Simulation summary

According to r2SCAN on HSE06 geometries, a Ga–Ga defect pair (GaAs–GaAs) in gallium arsenide (GaAs) (charge -1, spin 1/2, about C1 symmetry, nucleus: Ga with 4 As at 2.44 to 2.46 Å, 6.13 Å from the atom with the most spin) (remark: sensitive to the k-mesh) has a spin density integrated over the atom's Voronoi cell of 0.029 electrons.